{"formula": "Ir2CaAs2", "sg": "P4/nmm", "xc": "r2SCAN", "formation energy per atom [eV atom⁻¹]": -0.66}
{"formula": "AuGdBaSe2S", "sg": "Cmcm", "xc": "r2SCAN+rVV10", "formation energy per atom [eV atom⁻¹]": -1.78}
{"formula": "CuLa2Te4", "sg": "P2_1/m", "xc": "r2SCAN+rVV10", "formation energy per atom [eV atom⁻¹]": -1.37}
{"formula": "MoZnF6", "sg": "C2/m", "xc": "r2SCAN+U", "formation energy per atom [eV atom⁻¹]": -2.68}
{"formula": "Tl2Na2Se3", "sg": "C2/m", "xc": "r2SCAN+rVV10", "formation energy per atom [eV atom⁻¹]": -0.70}
{"formula": "ZnInSb", "sg": "Pnma", "xc": "r2SCAN+rVV10", "formation energy per atom [eV atom⁻¹]": 0.00}
{"formula": "Nb4Ta3Zr", "sg": "P4/mmm", "xc": "r2SCAN", "formation energy per atom [eV atom⁻¹]": 0.05}
{"formula": "Au10Cu2La", "sg": "Fmmm", "xc": "r2SCAN", "formation energy per atom [eV atom⁻¹]": -0.27}